Calculated properties

| formula | symmetry | system | method | remark | result |
|---|---|---|---|---|---|
| the aqueous cleavage of the Si-O bond of Si(C(CH3)3)(OH)2-OSiH3 (a cluster model of a low-k film or a silane's monolayer) by HF2⁻ | - | 3 further explicit waters, etchant at 1 mol/L, associative path | ωB97M-V/SMD//B3LYP-D4 | this method missed its lab check | ΔG(separated reactants → reactant complex) at 25 °C 15.6 kJ/mol; Gibbs free energy of the first transition state (Si-F bond formation) relative to the separated reactants at 25 °C 70.8 kJ/mol; Gibbs free energy of the intermediate (adduct) relative to the separated reactants at 25 °C 57.0 kJ/mol; ΔG$_{TS2}$ (Si-O breaking + H transfer, T = 25 °C, relative to the free reactants) 57.2 kJ/mol; relative Gibbs energy of the post-reaction complex (25 °C, separated reactants as zero) 4.9 kJ/mol |
| 4H-SiC(0001):OH, one OH group per outermost Si | - | reaction O-H* + AlMe3 → O-AlMe2* + CH4 (first ligand exchange), 0.98 nm² supercell | transition-state theory on rev-vdW-DF2//r²SCAN+rVV10 | r2SCAN+rVV10 missed its lab check on barriers; a lower path may exist; on the hexagonally stacked one of this polytype's two terraces | log10 of the number of barrier crossings per second per free site from the gas at 1 Torr and 100 °C 2.5; log10 of the number of barrier crossings per second per free site from the gas at 1 Torr and 200 °C 1.7; log10 of the number of barrier crossings per second per free site from the gas at 1 Torr and 300 °C 1.2; log10 of the number of barrier crossings per second per free site from the gas at 1 Torr and 400 °C 0.8; base-10 logarithm of the forward reaction rate constant (s⁻¹) from the adsorbed complex at 100 °C 8.0; base-10 logarithm of the forward reaction rate constant (s⁻¹) from the adsorbed complex at 200 °C 8.9 |
| bare W(110) | - | C atom (in C8H10O2Ru; bonded to 2 H, C and Ru; one of 2 alike) of the adsorbed product of the step Ru(dmbd)(CO)3 → Ru(dmbd)(CO)2* + CO* (dmbd = 2,3-dimethylbutadiene), coverage 0.88 per nm² | PBEsol ΔSCF on r²SCAN+rVV10 geometries | not checked against measurements; the product may have lower forms; a charge-transfer final state, so the main line may lie higher | core-level C 1s binding-energy shift (relative to C bonded to 2 H, C and Ru in gaseous Ru(dmbd)(CO)3, after adding the adsorbate-free surface's work function) -1.22 eV |
| SiO$_2$ on a 4H-SiC(11$\bar{2}$0) substrate | - | added Si atom (bonded to 2 O at 1.60 to 1.77 Å and 2 C at 1.71 to 1.89 Å; 0.3 Å into the 4H-SiC from the interface) at Si on C's site (charge +2; 0.3 Å into the 4H-SiC from the interface) in a stack | HSE06 ΔSCF | atoms' shifts narrowly missed their lab check; one small model of the interface; includes a wider rearrangement of the stack; atoms move off their sites; the frozen core made Si's shifts 12% too large in test molecules | Si 2p CLS vs. the mean BE inside defect-free 4H-SiC 1.62 eV |
| Ni atom inserted into amorphous TiSi$_2$O$_6$ | - | total charge +2, sample mean over the set of cells | r2SCAN meta-GGA | a learned potential made the glass | Bader charge of Ni at the migration saddle point 1.31 e; net spin moment at the transition state of migration 2 Bohr magnetons; nearest-neighbour distance of Ni at the migration saddle point 1.92 Å; E$_{strain}$(TS) of the amorphous host, migration 2.77 eV |
| zinc-blende gallium(III) arsenide | #216 | H interstitial paired with substitutional Sn on the Ga site, charge +1, spin 1/2, about C3v symmetry, nucleus: Ga with 4 As at 2.45 to 2.47 Å, 6.91 Å from the atom with the most spin, mean of 3 alike | HSE06 hybrid DFT | this charge is never the stable one; the isotropic part lacks core polarization | ⁶⁹Ga isotropic hyperfine coupling 13.5 MHz; ⁶⁹Ga anisotropic hyperfine parameter b (A∥ = a + 2b) 0.47 MHz |
| interstitial H in amorphous In-Si oxide (In:Si = 5:1) | - | 155-atom sample no. 3 | r²SCAN + transition-state theory | a learned potential made the glass; the activation energy is too high, to judge by measurements on In-Ga-Zn oxides | Arrhenius E$_a$ of defect diffusivity D, charge +1, 100–400 °C 1.43 eV; log₁₀(D₀ / cm² s⁻¹) for charge state +1, 100–400 °C -1.1 |
| ordered In$_{0.25}$Al$_{0.75}$P | #215 | substitutional Ge on the In site, ordered compound, μ$_i$ set to the pure elements | rev-vdW-DF2 with HSE06 band edges | not checked against measurements | formation energy (E$_F$ = E$_g$/2) 0.38 eV; most stable charge state with the Fermi level at midgap 1 e |
| gas-phase proton-transfer reaction Nb(NH$_2$)Cl$_4$ + NH$_3$ → Nb(NH$_2$)$_2$Cl$_3$ + HCl | - | - | ωB97X-D3(BJ) | - | entropy change of the reaction at 298 K and 1 bar 2.6 J/(mol K); ZPE contribution to the enthalpy of reaction -8.8 kJ/mol |
| α-aluminium oxide | #167 | Al vacancy defect paired with substitutional C on the Al site, energetically preferred configuration in each charge state | HSE06 hybrid DFT | the spin is unsure; not checked against measurements | transition level ε(0/-) measured from the VBM 1.39 eV; pressure coefficient of the energy separation from the VBM up to the (0/-1) level 2 meV/GPa; ∂(E$_{CBM}$ − ε(0/-1))/∂P 49 meV/GPa |
| beta-Ga2O3 | C2/m | C on O's site next to Mg on Ga's site, charge +2, spin 1/2, on the O site with 3 Ga at a mean 1.91 Å and the Ga site with 6 O at a mean 2.00 Å, about C1 symmetry, nucleus: O with 1 C at 1.37 Å and 2 Ga at 1.94 to 2.19 Å, 1.37 Å from the atom with the most spin | HSE06 hybrid DFT | - | p-orbital spin population in the atom's PAW sphere 0.055 electrons |
| amorphous InGaZnO$_4$ surface with OH at an areal density of 6.9 nm⁻² | - | surface O atom (bonded to Ga and In, and to Zr of the adsorbate; 0.5 Å below the adsorbate-free surface's top heavy atom) beside the adsorbed product of the step O-H* + O-Zr(C5H5)(NMe2)2* → (O)2Zr(C5H5)(NMe2)* + HNMe2 (earlier: ZrCp(NMe2)3 binds at O-H and loses NMe2 as HNMe2), adsorption density 0.86 nm⁻² | r²SCAN+rVV10 | one small patch, and a learned potential made the glass; the surface is metastable, as it has a lower form; the product may have lower forms | internuclear distance of the oxygen-gallium bond 1.92 Å; internuclear distance of the oxygen-indium bond 2.10 Å; bond length between surface O and adsorbate Zr 2.08 Å |
| amorphous ternary oxide containing gallium and zinc in a mole ratio of 1 to 5 | - | O atom (bonded to 4 Zn; 3.66 Å from the defect) at interstitial H (charge -1; as a hydroxyl; nearest metals Zn at 2.2 Å, Zn at 2.3 Å, Zn at 2.3 Å, Zn at 2.4 Å and Zn at 2.5 Å) | r2SCAN meta-GGA | such values missed their lab check; a learned potential made the glass; it may ionize in a larger cell; metals trap two of the electrons, and in HSE06 such forms are almost never as stable as charge +1 | ¹⁷O NMR quadrupolar coupling parameter C_Q 2.03 MHz; electric-field-gradient (EFG) asymmetry η 0.48 |
| H$_2$O$_2$(aq) + Sc(OH)$_2$(OScF$_2$(H$_2$O))(H$_2$O)(aq) → ScF$_2$(OOH)(H$_2$O)(aq) + Sc(OH)$_3$(H$_2$O)(aq) | - | solutes in molecular (undissociated) form, 1 M in pure water, implicit solvation only | DLPNO-CCSD(T)/CBS//B3LYP-D4 plus ωB97M-V/SMD solvation | checked against only a few measurements | Gibbs free energy of reaction at 25 °C 21.1 kJ/mol |
| reaction Al(C2H5)2(dmap)* → Al(C2H5)(dmap)* + C2H5* on Al/Cu-terminated θ-CuAl2(101) | - | dmap: 1-dimethylamino-2-propoxide | harmonic transition-state theory on rev-vdW-DF2 | this method missed its lab check on barriers | log10(k$_f$/s⁻¹) at 200 °C 6.0; log10(k$_f$/s⁻¹) at 300 °C 7.1; log10(k$_f$/s⁻¹) at 400 °C 7.9; log10 k$_b$ (s⁻¹ per site, unit coverages) at 300 °C 3.3; log10 of the fraction of gas-phase collisions with the surface that lead to reaction at 300 °C 0.0 |
| vacant O site near the interface of (001)-oriented monoclinic HfO$_2$ on amorphous SiO$_2$ | - | 0.6 Å into the amorphous SiO2 from interface 2, total charge +1, reaction: H in the O vacancy → the vacancy + H on a nearby anion | HSE06 hybrid DFT | one path at one site in one model; the products have a lower arrangement; not checked against measurements | reverse barrier 0.04 eV; reaction energy 2.52 eV |
| clean (100) facet of ZrN | - | ordered monolayer of the amine C4H11N (R-NH2 → RNH2*, R = butyl), 1-molecule cell, 3.18 molecules/nm² | rev-vdW-DF2 | this kind of calculation missed its lab check; such changes were mostly too negative; its size may be too small, as electrons can leak through the layer | work function shift ΔΦ on coating -1.03 eV |
| fluorinated rutile SnO$_2$ (110) facet with 9.3 × 10¹⁴ F atoms/cm² | - | reaction Sn* + 4 F* + 2 Hdmae(g) → Sn vacancy + SnF2(dmae)2(g) + 2 HF(g) (dmae = 2-dimethylaminoethoxide) at a top Sn atom (originally bonded to 5 O and 1 F), 1.29 nm² surface cell | rev-vdW-DF2//r²SCAN+rVV10 | r2SCAN+rVV10 missed its lab check on which materials etch; sensitive to the slab's thickness | overall reaction energy, normalized per atom removed 3.55 eV |
| amorphous HfO$_2$ surface with OH at an areal density of 6.7 nm⁻² | - | surface Hf atom (bonded to 6 O, and to I of the adsorbate; 3.1 Å below the adsorbate-free surface's top heavy atom) beside intact adsorbed SiI4, adsorption density 0.84 nm⁻² | r²SCAN ΔSCF on r²SCAN+rVV10 geometries | its lab check passed, but had no case like this; one small patch, and a learned potential made the glass; at best metastable, as a reacted form is lower; less sure for a transition metal in a compound | ΔBE(Hf 4f7/2) vs. the substrate peak 0.40 eV; Hf 4f7/2 CLS in the initial-state approximation, relative to the substrate peak 0.49 eV; core-hole screening contribution to the Hf 4f7/2 BE shift relative to the substrate signal -0.09 eV |
| product-side complex on the gas-phase ligand-exchange pathway from Ru(CH$_3$)$_2$Cl$_2$ + Al(CH$_3$)$_3$ to Ru(CH$_3$)$_3$Cl + Al(CH$_3$)$_2$Cl | - | spin multiplicity 3 | ωB97M-V//ωB97X-D3(BJ) | not checked against measurements | 298 K enthalpy referenced to the isolated reactants -165.7 kJ/mol |
| O vacancy plus H close to the interface between Al$_2$SiO$_5$ and the (0001) face of GaN | - | 0.8 Å into amorphous Al$_2$SiO$_5$ from interface 1 (Ga face, (0001), of GaN) | HISS | one site in one model; shallow levels aren't counted; the passivant doesn't stay bonded at the defect | stable charge state at the VBM of GaN 3 e; q(E$_F$ = E$_{CBM}$), GaN 1 e |
| c-elemental silicon | - | Si self-interstitial paired with a substitutional B dopant, μ$_{tot}$(q = 0) = 1 μB, μ$_{tot}$(q = -1) = 0 μB | HISS | one charge is never the lowest (negative U); from an extrapolated curve; such barriers missed their lab check, and real ones can be far lower | classical h⁺ capture barrier (CCD curve crossing, q$_{initial}$ = -1) 0.64 eV |
| HfCpCl adsorbed on Hf/N-terminated HfN(100) | - | - | r²SCAN+rVV10//rev-vdW-DF2 | the same calculation in rev-vdW-DF2 missed its lab check | formation energy relative to Hf(s), CH$_4$(g), HCl(g) and H$_2$(g) 2.18 eV |
| niobium disilicide (NbSi$_2$) | #180 | substitutional Zr on the Nb site, element-rich limits at μ$_i$ = μ$_i$(pure element) or where a vacancy formation energy reaches zero, other compounds neglected | r2SCAN meta-GGA | not checked against measurements | Zr impurity formation energy in the Nb-rich limit, referenced to bulk Zr 0.18 eV; Zr impurity formation energy in the Si-rich limit, referenced to bulk Zr -1.42 eV |
| 6-atom Fe cluster on the bare TiC(100) surface | - | lowest-energy isomer identified, without surface reaction | r²SCAN+rVV10 | this method missed its lab check; its magnetic state differs between methods | E$_b$/n relative to isolated adatoms (positive = attractive) 0.80 eV; binding energy of one atom to the rest of the adsorbed cluster, relative to an isolated adatom (positive if bound) 0.84 eV; formation energy per atom relative to the bulk metal 1.04 eV; cluster binding energy per atom with respect to atoms in vacuum (> 0 if bound) 3.84 eV; fragmentation energy into adsorbed clusters of 4 and 2 atoms 0.92 eV; fragmentation energy into adsorbed clusters of 3 and 3 atoms 1.51 eV |
| a-InGaZnO (In:Ga:Zn = 3:1:1) | - | In atom (with a share of the trapped electrons; neighbours O at 2.05, 2.06, 2.18 and 2.39 Å; nearest metal Ga at 2.66 Å; 1.82 Å from the defect) at an O vacancy holding one H (charge -1; as H on metal; the missing O was bonded to 3 In and 1 Ga; nearest metals Ga at 1.6 Å, In at 1.8 Å, In at 2.3 Å, In at 2.7 Å and In at 3.4 Å) | r2SCAN meta-GGA | such values missed their lab check, which had only other elements; a learned potential made the glass; metals trap two of the electrons, and in HSE06 such forms are almost never as stable as charge +1 | ¹¹⁵In nuclear quadrupole coupling constant (C_Q) -232 MHz; electric-field-gradient (EFG) asymmetry η 0.79 |
| (100)-(2×1) Si$_{0.5}$Ge$_{0.5}$ with one F on each dimer atom | - | etch step (*Si)2(*SiF)GeF + HF(g) → (*Si)2GeF2 + *SiHF (HF breaking the Ge-Si dimer bond), starting geometry around one Ge atom: Ge-F bond of 1.74 Å, Ge-Si bonds of 2.40, 2.41 and 2.46 Å, in a cell of 1.22 nm² | rev-vdW-DF2//r²SCAN+rVV10 | r2SCAN+rVV10 missed its lab check on barriers; one random arrangement of the alloy | E$_a$ from the adsorbed state 1.54 eV |
| Ce-doped polar orthorhombic HfO$_2$ (Pca2₁) with Ce on 12.5% of cation sites | - | (001) epitaxial film, biaxial strain of 0%, alloy modelled by one Hf$_{28}$Ce$_4$O$_{64}$ SQS, spatially uniform switching via a tetragonal structure | DFT (PBEsol) | the same calculation in r2SCAN+rVV10 missed its lab check; real films switch at far lower fields | homogeneous-switching coercive field from the path's steepest slope, forward 13.3 MV/cm; backward-switching intrinsic E$_c$, from the steepest gradient of the energy–polarization path 12.8 MV/cm |
| a-InGaZnO (In:Ga:Zn = 2:3:1) | - | O atom (bonded to 1 In and 3 Ga; to 1 In and 2 Ga without the defect; 3.67 Å from the defect) at an O vacancy holding one H (charge -1; as H on metal; the missing O was bonded to 1 In, 2 Ga and 1 Zn; nearest metals Ga at 1.6 Å, Ga at 1.8 Å, Zn at 2.5 Å, In at 2.8 Å and Ga at 3.3 Å) | LAK on r²SCAN geometries | such values missed their lab check; a learned potential made the glass; metals trap two of the electrons, and in HSE06 such forms are almost never as stable as charge +1 | ¹⁷O NMR quadrupolar coupling parameter C_Q -1.63 MHz |
| gas-phase dissociative ionization e⁻ + Ta(NtBu)(NMe2) → Ta(NtBu) + NMe2⁺ (rearranged) + 2 e⁻ | - | - | PBE0-D3(BJ)//ωB97X-D3(BJ) | not checked against measurements | minimum energy thermochemically required for the reaction at 0 K 9.57 eV |
| a-SiO$_2$ with 4.1 surface OH sites per nm² | - | band of the Si-O stretch of OH bonded to Si (the higher in wavenumber of 2 such; 2 modes per cell) at the reacting site before the step O-H* + O-Hf(C5H5)(NMe2)2* → (O)2Hf(C5H5)(NMe2)* + HNMe2 (earlier: HfCp(NMe2)3 binds at O-H and loses NMe2 as HNMe2), cell area 1.5 nm² | r²SCAN+rVV10 | one small patch, and a learned potential made the glass | mean bond length ⟨r⟩ of the stretching bonds 1.601 Å; Cartesian interatomic force constant along the bond 30.5 eV/Å²; contrib. of named motion to band 68 % |
| Zr replacing Al near the interface of an amorphous ZrO$_2$ layer on amorphous Al$_2$O$_3$ | - | layer: amorphous Al$_2$O$_3$, distance from interface 1: 1.0 Å, bonded atoms: 5 O | TASK | one site in one model; not converged with the cell's size; the same calculation in HSE06 missed its lab check | Fermi level above the amorphous ZrO$_2$ VBM at which charge states +1 and -1 have equal formation energy 4.21 eV |